Simulation summary

[transition-state theory on rev-vdW-DF2//r²SCAN+rVV10] amorphous MoO3 with 4.1 OH per nm² (a model of molybdenum's native oxide), carrying the product of Mo(CO)6 → Mo(CO)5* + CO, reaction Mo(CO)5* + H2 → Mo(CO)4(H2)* + CO, lateral cell area 1.46 nm², under 10 Pa of gas (remark: not checked against measurements; from a constrained structure, not a true saddle; its electronic state is in doubt; one patch of a glass that a learned potential made; the precursor's own reaction is doubtful; with estimated vibrations): log10 of the net rate per site in s⁻¹ at 150 °C, for this reaction in the absence of competing ones = -12.9, log10 of the net rate per site in s⁻¹ at 250 °C, for this reaction in the absence of competing ones = -9.7, log10 of the net rate per site in s⁻¹ at 350 °C, for this reaction in the absence of competing ones = -7.5, log10 of the net rate per site in s⁻¹ at 450 °C, for this reaction in the absence of competing ones = -5.9
[transition-state theory on optB88-vdW//r²SCAN+rVV10] bare (111) face of copper, reaction [C6H13S]* + Ru(EtCp)2 → EtCp* + [C6H13S]Ru(EtCp) (Ru(EtCp)2 = bis(ethylcyclopentadienyl)ruthenium) at a full inhibitor layer of hexanethiol (bound by HexSH → C6H13S* + ½ H2; 6.1 per nm²), lateral cell area 1.48 nm², under 10 Pa of gas (remark: not checked against measurements; a structure isn't fully relaxed; an inhibitor lifts off the surface, over an unknown barrier; from a constrained structure, not a true saddle; its electronic state is in doubt; the final products' energy is unknown; with estimated vibrations): log10 of the net rate per site in s⁻¹ at 150 °C, for this reaction in the absence of competing ones = -70.9, log10 of the net rate per site in s⁻¹ at 250 °C, for this reaction in the absence of competing ones = -57.4, log10 of the net rate per site in s⁻¹ at 350 °C, for this reaction in the absence of competing ones = -48.3
[transition-state theory on ωB97M-V//r²SCAN+rVV10] amorphous Si3N4 with 4.3 NH2 and 4.3 NH per 100 Å² of surface, reaction [C6H4N3]* + HfCl4 → Cl* + [C6H4N3]HfCl3 at a full inhibitor layer of benzotriazole (bound by benzotriazole + NH2* → C6H4N3* + NH3; 3.4 per nm²), lateral cell area 1.16 nm², under 10 Pa of gas (remark: not checked against measurements; its edge-sharing tetrahedra may be unusually reactive; one patch of a glass that a learned potential made; the slab has a lower form; with estimated vibrations): log10 of the net rate per site in s⁻¹ at 150 °C, for this reaction in the absence of competing ones = -14.2, log10 of the net rate per site in s⁻¹ at 250 °C, for this reaction in the absence of competing ones = -11.9, log10 of the net rate per site in s⁻¹ at 350 °C, for this reaction in the absence of competing ones = -10.3
[transition-state theory on ωB97M-V//r²SCAN+rVV10] OH-terminated amorphous TiO2 (4.1 OH nm⁻²), reaction O-H* + HfCp2Cl2 → O-Hf(C5H5)Cl2* + CpH (with further changes of bonds; HfCp2Cl2 = dichlorobis(cyclopentadienyl)hafnium), lateral cell area 1.46 nm², under 10 Pa of gas (remark: r2SCAN+rVV10 missed its lab check on sticking probabilities; one patch of a glass that a learned potential made; other bonds change too; with estimated vibrations): log10 of the net rate per site in s⁻¹ at 150 °C, for this reaction in the absence of competing ones = 1.3, log10 of the net rate per site in s⁻¹ at 250 °C, for this reaction in the absence of competing ones = 2.0, log10 of the net rate per site in s⁻¹ at 350 °C, for this reaction in the absence of competing ones = 1.3, log10 of the net rate per site in s⁻¹ at 450 °C, for this reaction in the absence of competing ones = 0.8
[transition-state theory on optB88-vdW//r²SCAN+rVV10] OH-terminated amorphous Al2O3 (7.2 OH nm⁻²), reaction O-[C4H12NSi]* + MoOCl4 → O-MoOCl3* + [C4H12NSi]Cl at a full inhibitor layer of bis(dimethylamino)dimethylsilane (bound by SiMe2(NMe2)2 + H* → SiC4H12N* + C2H7N; 1.8 per nm²), less one molecule per cell,, lateral cell area 1.11 nm², under 10 Pa of gas (remark: not checked against measurements; an unconfirmed saddle; one patch of a glass that a learned potential made; other bonds change too; the slab has a lower form; with estimated vibrations): log10 of the net rate per site in s⁻¹ at 250 °C, for this reaction in the absence of competing ones = 4.1, log10 of the net rate per site in s⁻¹ at 400 °C, for this reaction in the absence of competing ones = 3.7, log10 of the net rate per site in s⁻¹ at 550 °C, for this reaction in the absence of competing ones = 3.0
[transition-state theory on HSE06-D3(BJ)//r²SCAN+rVV10] OH-terminated amorphous HfO2 (6.7 OH nm⁻²), reaction [C2H5S]* + HfCp(NMe2)3 → NMe2* + [C2H5S]Hf(C5H5)(NMe2)2 (HfCp(NMe2)3 = (cyclopentadienyl)tris(dimethylamido)hafnium) at a full inhibitor layer of ethanethiol (bound by EtSH + OH* → C2H5S* + H2O; 3.3 per nm²), less one molecule per cell,, lateral cell area 1.19 nm², under 10 Pa of gas (remark: not checked against measurements; a lower path may exist; from a constrained structure, not a true saddle; one patch of a glass that a learned potential made; the products lie above the transition state; the separated products may be too high; with estimated vibrations): log10 of the net rate per site in s⁻¹ at 150 °C, for this reaction in the absence of competing ones = -5.1, log10 of the net rate per site in s⁻¹ at 250 °C, for this reaction in the absence of competing ones = -4.6, log10 of the net rate per site in s⁻¹ at 350 °C, for this reaction in the absence of competing ones = -5.0
[transition-state theory on r²SCAN+rVV10] Cu2O(100) with 5.6 bridging OH per nm² (a model of copper's native oxide), reaction Ru(EtCp)2 → C14H17Ru* + H* (by C-H scission, and then H2O leaves to the gas; Ru(EtCp)2 = bis(ethylcyclopentadienyl)ruthenium) at a full inhibitor layer of acetic acid (bound by AcOH + OH* → C2H3O2* + H2O; 5.6 per nm²), less one molecule per cell,, 1.43 nm² cell, gas at 10 Pa (remark: not checked against measurements; with estimated vibrations): log10 of the net rate per site in s⁻¹ at 150 °C, for this reaction in the absence of competing ones = -11.9, log10 of the net rate per site in s⁻¹ at 250 °C, for this reaction in the absence of competing ones = -9.2, log10 of the net rate per site in s⁻¹ at 350 °C, for this reaction in the absence of competing ones = -7.7
[transition-state theory on rev-vdW-DF2//r²SCAN+rVV10] amorphous SiO2 with 4.1 OH per nm², reaction [C11H19O2]* + HfCp(NMe2)3 → NMe2* + [C11H19O2]Hf(C5H5)(NMe2)2 (HfCp(NMe2)3 = (cyclopentadienyl)tris(dimethylamido)hafnium) at a full inhibitor layer of 2,2,6,6-tetramethyl-3,5-heptanedione (enol) (bound by Hthd + OH* → C11H19O2* + H2O; 1.4 per nm²), 1.45 nm² cell, gas at 10 Pa (remark: not checked against measurements; from a constrained structure, not a true saddle; one patch of a glass that a learned potential made; the final products' energy is unknown; the reference layer relaxed to a lower form; the slab has a lower form; with estimated vibrations): log10 of the net rate per site in s⁻¹ at 150 °C, for this reaction in the absence of competing ones = -49.5, log10 of the net rate per site in s⁻¹ at 250 °C, for this reaction in the absence of competing ones = -41.1, log10 of the net rate per site in s⁻¹ at 350 °C, for this reaction in the absence of competing ones = -35.4
[transition-state theory on rev-vdW-DF2//r²SCAN+rVV10] bare W(110), reaction Hacac → C5H7O2* + H* (by C-H scission; Hacac = acetylacetone (enol)), 1.13 nm² cell, gas at 10 Pa (remark: this method missed its lab check on sticking probabilities): log10 of the net rate per site in s⁻¹ at 150 °C, for this reaction in the absence of competing ones = 4.4, log10 of the net rate per site in s⁻¹ at 250 °C, for this reaction in the absence of competing ones = 4.4, log10 of the net rate per site in s⁻¹ at 350 °C, for this reaction in the absence of competing ones = 4.3, log10 of the net rate per site in s⁻¹ at 450 °C, for this reaction in the absence of competing ones = 4.3
[transition-state theory on rev-vdW-DF2//r²SCAN+rVV10] pristine Si–Co–Si trilayer-terminated CoSi2(111), reaction MoO2Cl2 → MoO2Cl* + Cl*, lateral cell area 1.10 nm², under 10 Pa of gas (remark: this method missed its lab check on sticking probabilities; a higher saddle may lie on the way; other bonds change too; the adsorbed molecule has a nearly broken bond; the product can fall back, so it assumes a further step that takes 1 s): log10 of the net rate per site in s⁻¹ at 150 °C, for this reaction in the absence of competing ones = -2.0, log10 of the net rate per site in s⁻¹ at 250 °C, for this reaction in the absence of competing ones = -1.7, log10 of the net rate per site in s⁻¹ at 350 °C, for this reaction in the absence of competing ones = -1.4, log10 of the net rate per site in s⁻¹ at 450 °C, for this reaction in the absence of competing ones = -1.3
[transition-state theory on r²SCAN+rVV10] Si0.5Ge0.5(100)-(2×1):Cl (1 Cl per dimer atom), reaction AsH3 → AsH2* + H*, lateral cell area 1.22 nm², under 10 Pa of gas (remark: this method missed its lab check on sticking probabilities; one random arrangement of the alloy; the product can fall back, so it assumes a further step that takes 1 s; with estimated vibrations): log10 of the net rate per site in s⁻¹ at 150 °C, for this reaction in the absence of competing ones = -16.4, log10 of the net rate per site in s⁻¹ at 250 °C, for this reaction in the absence of competing ones = -15.1, log10 of the net rate per site in s⁻¹ at 350 °C, for this reaction in the absence of competing ones = -14.8, log10 of the net rate per site in s⁻¹ at 450 °C, for this reaction in the absence of competing ones = -14.5
[transition-state theory on rev-vdW-DF2//r²SCAN+rVV10] bare (0001) face of ruthenium, reaction HfCpCl3 → C5H4Cl3Hf* + H* (by C-H scission; HfCpCl3 = trichloro(cyclopentadienyl)hafnium), lateral cell area 1.01 nm², under 10 Pa of gas (remark: this method missed its lab check on sticking probabilities; assumes that the H is carried off; the adsorbed molecule has a nearly broken bond): log10 of the net rate per site in s⁻¹ at 150 °C, for this reaction in the absence of competing ones = 1.2, log10 of the net rate per site in s⁻¹ at 250 °C, for this reaction in the absence of competing ones = 3.4, log10 of the net rate per site in s⁻¹ at 350 °C, for this reaction in the absence of competing ones = 4.0, log10 of the net rate per site in s⁻¹ at 450 °C, for this reaction in the absence of competing ones = 4.0